Zn7V (Fm-3m), neutral Va_Zn center (next to 12 Zn), cell size N_atoms = 32 by PBEsol (remark: doubtful: two programs disagree under PBEsol) -> net spin moment of the cell 0.390 μB, largest spin moment on one atom 0.865 μB
Ni4MgO8 (R-3m), N_O center (3-fold site), N doping level: 12.5% by PBEsol -> net spin moment of the cell 1 μB, largest spin moment on one atom 0.784 μB
calcium metagermanate wollastonite (P-1), Bi_Ge center (site 2 of 3), substituted fraction x = 1/6 by LDA -> net spin moment of the cell 1 μB, largest spin moment on one atom 0.395 μB
Hg3As2Cl2 (P-1), neutral v_Cl center, cell size N_atoms = 35 by r²SCAN+D4 -> net spin moment of the cell 1 μB, largest spin moment on one atom 0.409 μB
rutile SnO2 (P42/mnm), As substituting for O, 3.12% As by AM05 -> net spin moment of the cell 0.926 μB, largest spin moment on one atom 0.366 μB
TiZr2S4Se2 (Cm), neutral v_S center (site 4 of 4), cell size N_atoms = 36 by LDA -> net spin moment of the cell 0.000 μB, largest spin moment on one atom 0.000 μB
GaZn3ScO6 (R3m), neutral v_Zn center (site 3 of 3), cell size N_atoms = 33 by r²SCAN+rVV10 -> net spin moment of the cell 2 μB, largest spin moment on one atom 0.439 μB
Ba3SrNb2O9 (P-3m1), Sc substituting for Ba (12-fold site), 1 in 9 by r²SCAN+D3(BJ)-ATM -> net spin moment of the cell 1 μB, largest spin moment on one atom 0.081 μB
zircon-type LuVO4 (I41/amd), W substituting for Lu, 1 in 6 by PBEsol (remark: doubtful: the moment doesn't fit the electron count, so bands are partly filled on this k-mesh) -> net spin moment of the cell 0.843 μB, largest spin moment on one atom 0.294 μB
Ta2O5 (tantalum pentoxide) (Cmmm), Mo_Ta center, Mo doping level: 25% by TPSS -> net spin moment of the cell 0.920 μB, largest spin moment on one atom 0.746 μB
MoSTe (Pnma), N substituting for S, 1 in 8 by optB86b-vdW (remark: doubtful) -> net spin moment of the cell 0.313 μB, largest spin moment on one atom 0.056 μB
Al2Ga5P4Sb3 (Cm), Ge_Sb center (site 2 of 3), substituted fraction x = 1/9 by B1WC (remark: doubtful) -> net spin moment of the cell 0.000 μB, largest spin moment on one atom 0.001 μB